Calculated properties

At the DFT (r2SCAN) level, cubic CsPtSn [F-43m] shows a magnetic moment per atom of 0.00 μB/atom.
At the DFT (r2SCAN) level, trigonal BaAlGeH [P3m1] shows a magnetic moment per atom of 0.00 μB/atom.
According to r²SCAN+U, triclinic CuMnTeO6 [P1] has a magnetic moment per atom of 0.22 μB/atom.
According to DFT-PBE, CsSO3 [P63mc] has a magnetic moment per atom of 0.00 μB/atom.
According to DFT-PBE, Rb3AgCl2 [P-62m] has a magnetic moment per atom of 0.00 μB/atom.
According to DFT-PBE, tetragonal Rb2BaCl4 [I-42d] has a magnetic moment per atom of 0.00 μB/atom.
At the r²SCANh level, LaPtAs [P63/mmc] shows a magnetic moment per atom of 0.00 μB/atom.
At the DFT-PBE level, orthorhombic CsCuO [Cmcm] shows a magnetic moment per atom of 0.00 μB/atom.
At the DFT (r2SCAN) level, HfNi4Cu [F-43m] shows a magnetic moment per atom of 0.00 μB/atom.
According to DFT-PBE, tetragonal thallium tetrafluoroborate (TlBF4) [I41/amd] has a magnetic moment per atom of 0.00 μB/atom.
According to PBE0, cubic TiVF6 [Fm-3m] has a magnetic moment per atom of 0.00 μB/atom.
According to DFT (r2SCAN), tetragonal Ce4AuN4Br3 [P4mm] has a magnetic moment per atom of 0.00 μB/atom.
According to DFT (r2SCAN), SrMg2Pt3 [P6/mmm] has a magnetic moment per atom of 0.00 μB/atom.
At the DFT (r2SCAN) level, hexagonal Sc3Pt3Sn2 [P63/mcm] shows a magnetic moment per atom of 0.00 μB/atom.
According to r²SCAN+rVV10, Cu(AsF6)F [Imma] has a magnetic moment per atom of 0.00 μB/atom.
At the DFT (r2SCAN) level, RhPtCu2Zn4 [I4/mmm] shows a magnetic moment per atom of 0.00 μB/atom.
At the DFT (r2SCAN) level, Hf3Ir5Cu [P-62m] shows a magnetic moment per atom of 0.00 μB/atom.
According to DFT-PBE, orthorhombic potassium trifluoroberyllate (KBeF3) [P212121] has a magnetic moment per atom of 0.00 μB/atom.
At the r²SCANh level, rhombohedral PbMg(CO3)2 [R32] shows a magnetic moment per atom of 0.00 μB/atom.
At the DFT (r2SCAN) level, CaPtH6 [F-43m] shows a magnetic moment per atom of 0.00 μB/atom.
At the DFT (r2SCAN) level, orthorhombic LaPtGe [Pnma] shows a magnetic moment per atom of 0.00 μB/atom.
According to DFT-PBE, LiCrVF6 [P42nm] has a magnetic moment per atom of 0.67 μB/atom.
According to DFT (r2SCAN), rhombohedral Ba3La2Co3Te4 [R-3m] has a magnetic moment per atom of 0.22 μB/atom.
According to DFT (r2SCAN), monoclinic Y4MgSe3S4 [Cm] has a magnetic moment per atom of 0.00 μB/atom.